First-principles data

[HSE06] Ru3PtGeSi3 (space group #99): calculated E_g = 0.00 eV